Simulation summary

Q: What does r2SCAN+U give for monoclinic PtCrSbO6 (P21, No. 4)?
A: The density ρ is 7.92 g/cm³ and the E_hull (compound itself excluded from the hull) is 15 meV per atom.

Task: estimate the r2SCAN+rVV10 result for wurtz-stannite AgCd2GaS4.
Answer: density ρ 4.76 g/cm³, E_hull (compound itself excluded from the hull) 0 meV per atom and cohesion energy 3.35 eV/atom
As measured, it has a density of 4.7557 g/cm³ (orthorhombic, X-ray density).

Task: estimate the r2SCAN+rVV10 result for YSAG (yttrium scandium aluminum garnet).
Answer: density ρ 4.49 g/cm³, E_hull (compound itself excluded from the hull) -1 meV per atom and cohesion energy 7.11 eV/atom

Task: estimate the DFT-r2SCAN result for rhombohedral HfTa3C4 (R-3m, No. 166).
Answer: density ρ 14.00 g/cm³, E_hull (compound itself excluded from the hull) 2 meV per atom, cohesion energy 8.38 eV/atom and density of states at the Fermi energy 0.27 per eV per atom

Q: What does r2SCAN+rVV10 give for tetragonal CeRu2Si2 (I4/mmm, No. 139)?
A: The density ρ is 7.79 g/cm³, the E_hull (compound itself excluded from the hull) is -155 meV per atom, the cohesion energy is 6.40 eV/atom and the density of states at the Fermi energy is 0.64 per eV per atom.

Task: estimate the DFT-r2SCAN result for K4Fe2O5 (P21/c).
Answer: density ρ 3.14 g/cm³, E_hull (compound itself excluded from the hull) 68 meV per atom and cohesion energy 4.09 eV/atom

Q: What does DFT-r2SCAN give for tetragonal Sm2Bi2Ti3O12 (I4/mmm, No. 139)?
A: The density ρ is 7.45 g/cm³ and the E_hull (compound itself excluded from the hull) is 35 meV per atom.

Q: What does rev-vdW-DF2 give for Pt3Se4 (R-3m)?
A: The density ρ is 10.63 g/cm³, the E_hull (compound itself excluded from the hull) is 11 meV per atom and the density of states at the Fermi energy is 0.34 per eV per atom.

Task: estimate the r2SCAN+rVV10 result for orthorhombic CuAlSeS (I212121, No. 24).
Answer: density ρ 4.25 g/cm³, E_hull (compound itself excluded from the hull) 9 meV per atom and cohesion energy 4.25 eV/atom

Task: estimate the DFT-r2SCAN result for HfZrN (Pmn21).
Answer: density ρ 9.99 g/cm³, E_hull (compound itself excluded from the hull) 3 meV per atom, cohesion energy 6.98 eV/atom and density of states at the Fermi energy 0.42 per eV per atom

Task: estimate the DFT-r2SCAN result for CaBi3O6 (R-3).
Answer: density ρ 7.90 g/cm³, E_hull (compound itself excluded from the hull) 93 meV per atom, cohesion energy 4.15 eV/atom and density of states at the Fermi energy 0.25 per eV per atom

Q: What does r2SCAN+rVV10 give for monoclinic CuZnGaSe3 (Cm, No. 8)?
A: The density ρ is 5.52 g/cm³, the E_hull (compound itself excluded from the hull) is 15 meV per atom and the cohesion energy is 3.46 eV/atom.